Formula	Space group	Case	Method	Remark	Result
clean Co(0001)	-	surface Co atom (bonded to 2 H and 9 Co; 0.1 Å above the adsorbate-free surface's top heavy atom; one of 2 alike) beside reacted H2 (split into 2 × H (on Co)), θ = 1.19 nm⁻²	r2SCAN+rVV10	other products may be lower	bond length Co-H 1.79 Å; shortest bond length Co-Co 2.44 Å; longest bond length Co-Co 2.52 Å
non-crystalline HfO2 with 6.7 F atoms per square nanometre	-	reaction Hf(py)2* + 4 F* → Hf vacancy + HfF4(py)2(g) (py = pyridine) at a top Hf atom (originally bonded to 5 F and 1 O), simulation cell with a 1.19 nm² cross-section parallel to the surface	rev-vdW-DF2//r2SCAN+rVV10	not checked against measurements; a state may be metastable; one patch of a glass that a learned potential made; the surface is metastable, as it has a lower form	desorption energy of the etch product 3.57 eV
GaAl7N8	Cm, monoclinic	point defect As_Ga, alloy with ordered site occupancies	r2SCAN with HSE06 band edges	a charge may not be stable; the host's gap may be too narrow	transition level above valence band (0/-1) 4.57 eV; transition level below conduction band (0/-1) 0.66 eV; transition level above valence band (-1/-2) 4.63 eV; transition level below conduction band (-1/-2) 0.60 eV
unsupported ultrathin film of alpha-phase Al2O3 (corundum, R-3c) consisting of 8 cation layers parallel to (01-12)	-	indices referred to a 4.8 × 4.8 × 13.0 Å cell, 1 O adsorbed as peroxide per 24 Å² surface cell on each side	r2SCAN+rVV10	not checked against measurements	effective coordination number in cation layer 1 (counted from the surface, mean of both faces) 5.2; effective coordination number in cation layer 2 (counted from the surface, mean of both faces) 5.7; effective coordination number in cation layer 3 (counted from the surface, mean of both faces) 5.8; effective coordination number in cation layer 4 (counted from the surface, mean of both faces) 5.8
c-BN	-	point defect P_B, uncharged defects, concentration 1×10^20 cm^-3	PBEsol (partly with r2SCAN force constants) + T-matrix and Boltzmann transport	the same calculation in r2SCAN missed its lab check; from a small supercell, whose images affect the defect strongly	mean phonon-defect scattering rate from the mass change alone (3 THz) 0.065 ns⁻¹; mean phonon-defect scattering rate from the mass change alone (4 THz) 0.23 ns⁻¹; mean phonon-defect scattering rate from the mass change alone (6 THz) 1.5 ns⁻¹; mean phonon-defect scattering rate from the mass change alone (8 THz) 7.4 ns⁻¹; mean phonon-defect scattering rate from the mass change alone (12 THz) 120 ns⁻¹; mean phonon-defect scattering rate from the mass change alone (16 THz) 79 ns⁻¹
amorphous In2O3	-	O atom (bonded to 4 In; 3.23 Å from the defect) at an O vacancy (charge +2; the missing O was bonded to 3 In; nearest metals In at 2.5 Å, In at 2.9 Å, In at 3.2 Å, In at 3.6 Å and In at 3.8 Å)	r²SCAN	such values missed their lab check; a learned potential made the glass; includes a lasting rearrangement of the glass	quadrupole coupling C_Q of ¹⁷O -3.03 MHz; field-gradient asymmetry η 0.21
polar orthorhombic (Pca21) ZrO2 with Ce on 6.25% of the cation sites	-	clamped to the polar phase's (111) plane at -2% biaxial strain, in its own lowest orientation, one quasi-random Zr30Ce2O64 cell	HSE06 on r2SCAN+rVV10 geometries	not checked against measurements	theoretical band gap (counting any defect levels) 4.1 eV
cleavage of hydrogen from surface-bound CH3CCH, with CH2CCH and H both staying adsorbed, on CoSi2(111) terminated by silicon	-	-	optB88-vdW//rev-vdW-DF2	the same calculation in rev-vdW-DF2 missed its lab check	activation barrier from the adsorbed reactant 1.47 eV; energy of the transition state relative to the gas-phase reactant -0.81 eV
silicon (100)-(2×1) with a single fluorine on each dimer atom	-	etch step (*Si)2(*SiF)Si• + SF6(g) → (*Si)2(*SiF)SiF + SF5(g) (the dangling bond taking F from SF6), simulation cell with a 1.18 nm² cross-section parallel to the surface	HSE06-D3(BJ)//r2SCAN+rVV10	not checked against measurements; its electronic state is in doubt	reaction energy (from the separated reactants to the adsorbed products, before desorption) -1.47 eV; desorption energy of the gaseous product 0.24 eV
Si/Ir(211) adlayer system with atomic Si	-	1.09 nm² of surface per periodic cell	optB88-vdW//rev-vdW-DF2	-	mean formation energy per adsorbate (0.9 per nm², against SiH4(g) and H2(g)) -2.25 eV; mean formation energy per adsorbate (3.7 per nm², against SiH4(g) and H2(g)) -2.06 eV; mean formation energy per adsorbate (5.5 per nm², against SiH4(g) and H2(g)) -1.80 eV; mean formation energy per adsorbate (7.3 per nm², against SiH4(g) and H2(g)) -1.64 eV; mean formation energy per adsorbate (9.1 per nm², against SiH4(g) and H2(g)) -1.47 eV; mean formation energy per adsorbate (11.0 per nm², against SiH4(g) and H2(g)) -1.32 eV
otherwise clean Si0.25Ge0.75(001)-2×1, strained to the lattice of Si (−3.0%)	-	reaction Cl* + H* → HCl(g) (recombinative desorption) at neighbouring atoms of two dimers in one row (Si-Cl and Si-H), 2.36 nm² cell	RPBE//r2SCAN+rVV10	r2SCAN+rVV10 missed its lab check on barriers; a state with two lone dangling bonds may have a lower, spin-polarized form; one random arrangement of the alloy; the saddle may be that of another motion	activation barrier 2.06 eV; reverse barrier (from the adsorbed products) 0.03 eV; overall barrier (largest rise from any state to a later one, desorption included) 2.06 eV
gas-phase dissociative electron attachment e⁻ + TeH(OEt) → TeH⁻ + OEt	-	-	PBE0-D3(BJ)//ωB97X-D3(BJ)	not checked against measurements; a structure keeps a stray imaginary mode	thermochemical threshold energy at 0 K -0.12 eV
β-Si3N4(0001) (NH2: 6.0 nm⁻², NH: 6.0 nm⁻²)	-	etch step (*N)2(*NH)Sn(NH2) + HF(g) → (*N)2(*NH)SnF + NH3(g) (HF replacing NH2; Sn in place of the reacting Si atom), computational cell spanning 1.50 nm² in the surface plane	HSE06-D3(BJ)//r2SCAN+rVV10	-	theoretical gap of the thin slab with its surface states (before the step) 4.05 eV; highest occupied level of the slab (before the step, relative to vacuum) -4.85 eV; lowest unoccupied level of the slab (before the step, relative to vacuum) -0.80 eV; theoretical gap of the thin slab with its surface states (after the step, with any gaseous product gone) 4.32 eV; highest occupied level of the slab (after the step, with any gaseous product gone, relative to vacuum) -5.14 eV; lowest unoccupied level of the slab (after the step, with any gaseous product gone, relative to vacuum) -0.82 eV
amorphous In-Zn oxide (In:Zn = 1:1)	-	In atom (bonded to 6 O at 2.07 to 2.31 Å) (the higher in coupling of 2 such), defect-free, quenched sample 2	r²SCAN	such values missed their lab check, which had only other elements; a learned potential made the glass	quadrupole coupling C_Q of ¹¹⁵In 191 MHz; field-gradient asymmetry η 0.86
Bi adsorbed on free-standing single-layer GaS	-	-	rev-vdW-DF2	not checked against measurements	formation energy when neutral (from solid Bi) 2.53 eV
MoSi2	I4/mmm	C11b structure, under a constant hydrostatic pressure of 8 GPa, in shear on (110) along [1-11], other stresses relaxed, stress and strain counted from the hydrostatic state	RPBE	-	true shear stress (at 1.4% shear strain) 2.66 GPa; true shear stress (at 3.5% shear strain) 6.61 GPa; true shear stress (at 7% shear strain) 12.9 GPa; true shear stress (at 10.5% shear strain) 18.5 GPa; true shear stress (at 14% shear strain) 23.1 GPa; true shear stress (at 17.5% shear strain) 26.7 GPa